Simulation summary

At the rev-vdW-DF2 level, SiH3SiHSiH3 adsorbed on the Si-terminated CoSi2(111) surface precovered with 16.1 Si atoms/nm² (periodic surface cell of 1.12 square nanometres) shows a shortest silicon-silicon bond from adsorbate to surface of 2.36 Å, a max. Si-H bond length (adsorbate) of 1.50 Å and a d(Si–Si) in the adsorbate of 2.35 Å. At the rev-vdW-DF2 level, adsorbed SiClI2 on silicon-terminated MoSi2(10-11) (hexagonal polymorph) (remark: the surface itself rearranges; some starts fell apart, so it may be short-lived) shows a shortest silicon-silicon bond from adsorbate to surface of 2.36 Å, a closest I(ads)–Si(surf) contact of 2.89 Å, a closest I(ads)–Mo(surf) contact of 2.91 Å, a Cl-Si bond length of the adsorbed species of 2.08 Å and a max. Si-I bond length (adsorbate) of 2.68 Å. According to rev-vdW-DF2, SiI2OCH(CH3)2 adsorbed on Si-terminated C49-TiSi2(021) (axes a < c < b) has a shortest silicon-silicon bond from adsorbate to surface of 2.34 Å, a d(C–C) in the adsorbate of 1.52 Å, a C-O bond length of the adsorbed species of 1.47 Å, an O-Si bond length of the adsorbed species of 1.64 Å and a max. Si-I bond length (adsorbate) of 2.51 Å. At the rev-vdW-DF2 level, SiCl adsorbed on the Si-terminated Mo3Si(110) surface shows a shortest silicon-silicon bond from adsorbate to surface of 2.49 Å, a closest Si(ads)–Mo(surf) contact of 2.49 Å and a Si-Cl bond length of the adsorbed species of 2.07 Å. According to rev-vdW-DF2, SiF3 adsorbed on Ni/Si-terminated NiSi(010) (axes b < a < c) has a shortest silicon-silicon bond from adsorbate to surface of 2.34 Å and a max. F-Si bond length (adsorbate) of 1.61 Å.